NiSe2 (nickel diselenide) [Pbca, orthorhombic] | LDA (remark: doubtful: it includes the strain energy of another functional's geometry) | formation energy -0.25 eV atom⁻¹; vs experimental value: NiSe2 (Pa-3): formation enthalpy -115.5 kJ/mol (298.15 K, direct reaction calorimetry)
Pd1 Sb3 Ta2 [P-4m2, tetragonal] | TPSS | formation energy -0.13 eV atom⁻¹